Within r2SCAN+D3(BJ)+SOC, Y3PtAl3Ge2 [P-62m] is found to have a density of states within about 0.2 eV of the Fermi energy of 0.391 states/eV per atom.

A (101)-oriented slab of Pd4Ag3 (about 8 Å thick ({771} on the underlying cubic axes)) was studied in r²SCAN, where its density of states within about 0.2 eV of the Fermi energy equals 0.793 states/eV per atom.

The (001) surface of Zr2ZnC [Cmcm] (6.8 Å film) was studied in GGA-PBEsol, where its density of states within about 0.2 eV of the Fermi energy equals 0.517 states/eV per atom.

Within r2SCAN+SOC, the (010) surface of La3Pd2Sn4 [C2/m] (9.4 Å film) is found to have a density of states within about 0.2 eV of the Fermi energy of 0.574 states/eV per atom.

Within r²SCAN, the (10-10) face of Bi2SbTe [R-3m] (5.3 Å film) (remark: doubtful) is found to have a density of states within about 0.2 eV of the Fermi energy of 0.254 states/eV per atom.

Within HISS, Mo2AsS2 [P21/m] is found to have a density of states within about 0.2 eV of the Fermi energy of 0.203 states/eV per atom.

The (0001) face of Mg3YCu3 [P63/m] (4.4 Å film) was studied in SOGGA, where its density of states within about 0.2 eV of the Fermi energy equals 0.707 states/eV per atom.

SrCaGa2 [Amm2] was studied in r²SCAN, where its density of states within about 0.2 eV of the Fermi energy equals 0.459 states/eV per atom and its mean Fermi velocity ⟨v_F⟩ equals 5.329 10⁵ m/s.

Within r2SCAN+D3(BJ), a 2D form of TaWS4 [Pmmn] (2 layers) is found to have a density of states within about 0.2 eV of the Fermi energy of 0.358 states/eV per atom.

Within LDA, CaAg2GeSi [I4mm] is found to have a density of states within about 0.2 eV of the Fermi energy of 0.278 states/eV per atom.

Within rMS-RPBEl, the (100) surface of Ni5Zn2As [I4/mmm] (9.0 Å film) is found to have a density of states within about 0.2 eV of the Fermi energy of 0.841 states/eV per atom.

Within WC, Ag5Sn [Cmmm] is found to have a density of states within about 0.2 eV of the Fermi energy of 0.285 states/eV per atom.

A (10-10)-oriented slab of Mg5Bi (about 8 Å thick ({11-20} on the underlying hexagonal axes), with Cd for the outermost Mg) was studied in HSE, where its density of states within about 0.2 eV of the Fermi energy equals 0.340 states/eV per atom.

YScAu2Ga2 [P-3m1] was studied in r²SCAN, where its density of states within about 0.2 eV of the Fermi energy equals 0.344 states/eV per atom.

CoPd2Al3 [P4/mmm] was studied in r²SCAN, where its density of states within about 0.2 eV of the Fermi energy equals 0.343 states/eV per atom, its spin polarization around the Fermi energy equals 7.30 % and its highest spin magnetic moment among all atomic sites equals 0.711 Bohr magnetons.

Sc2As [P4/nmm] was studied in GGA-PBEsol, where its density of states within about 0.2 eV of the Fermi energy equals 0.767 states/eV per atom.

Within HSE, the (11-20) face of Mg6Pd2Cu [P-3m1] (6.9 Å film) is found to have a density of states within about 0.2 eV of the Fermi energy of 0.433 states/eV per atom.

A (100)-oriented slab of Ta6Ru5Rh (about 12 Å thick ({110} on the underlying tetragonal axes), with Co for the outermost Ru) was studied in GGA-PBEsol, where its density of states within about 0.2 eV of the Fermi energy equals 0.931 states/eV per atom.

The (001) face of ZrPtGe [Pnma] (15.3 Å film) was studied in HSE, where its density of states within about 0.2 eV of the Fermi energy equals 0.243 states/eV per atom.

The (10-10) face of iron (Fe) [P6/mmm] (4.5 Å film) was studied in SCAN+rVV10, where its density of states within about 0.2 eV of the Fermi energy equals 0.664 states/eV per atom, its spin polarization around the Fermi energy equals -51.08 % and its highest spin magnetic moment among all atomic sites equals 2.998 Bohr magnetons.

The (101) surface of U2O2Te [I4/mmm] (3.7 Å film) was studied in PBEsol+SOC (remark: doubtful), where its density of states within about 0.2 eV of the Fermi energy equals 1.671 states/eV per atom.

Within r²SCAN, the (110) face of MgPtAgGa [F-43m] (4.5 Å film) (remark: doubtful) is found to have a density of states within about 0.2 eV of the Fermi energy of 0.529 states/eV per atom.

BaCu2Ga5 [Immm] was studied in r2SCAN+SOC, where its density of states within about 0.2 eV of the Fermi energy equals 0.310 states/eV per atom.

Within LDA, the (110) face of MnCoCdSi [P4mm] (3.9 Å film) is found to have a density of states within about 0.2 eV of the Fermi energy of 1.206 states/eV per atom, a spin polarization around the Fermi energy of -41.71 % and a highest spin magnetic moment among all atomic sites of 2.993 Bohr magnetons.

Within r²SCAN, the (100) face of TiIrAl2 [I-4m2] (7.8 Å film) is found to have a density of states within about 0.2 eV of the Fermi energy of 0.450 states/eV per atom.

Within HSE, the (11-20) surface of Ta3Ru4Al [R-3m] (4.4 Å film) is found to have a density of states within about 0.2 eV of the Fermi energy of 0.455 states/eV per atom.

The (100) face of NiNbO4 [C2/m] (11.4 Å film) was studied in optPBE-vdW, where its density of states within about 0.2 eV of the Fermi energy equals 0.252 states/eV per atom, its spin polarization around the Fermi energy equals 21.94 % and its highest spin magnetic moment among all atomic sites equals 1.164 Bohr magnetons.

A (100) film of Ca2AlF8 (about 13 Å thick (on the ordered crystal's own axes), with Sr for the outermost Ca) was studied in GGA-PBEsol, where its density of states within about 0.2 eV of the Fermi energy equals 1.005 states/eV per atom.

The (001) face of CmAs [Fm-3m] (14.5 Å film) was studied in r²SCAN, where its density of states within about 0.2 eV of the Fermi energy equals 0.075 states/eV per atom, its spin polarization around the Fermi energy equals 92.65 % and its highest spin magnetic moment among all atomic sites equals 6.595 Bohr magnetons.

Within TM, V3Ru2Ga2 [R-3m] is found to have a density of states within about 0.2 eV of the Fermi energy of 0.410 states/eV per atom.

Within r2SCAN+SOC, LaYAgZn [P4mm] is found to have a density of states within about 0.2 eV of the Fermi energy of 0.856 states/eV per atom and a mean Fermi velocity ⟨v_F⟩ of 3.032 10⁵ m/s.

The (010) face of TlNi3O6 [C2/m] (16.9 Å film) was studied in BEEF-vdW, where its density of states within about 0.2 eV of the Fermi energy equals 0.312 states/eV per atom, its spin polarization around the Fermi energy equals 48.11 % and its highest spin magnetic moment among all atomic sites equals 0.663 Bohr magnetons.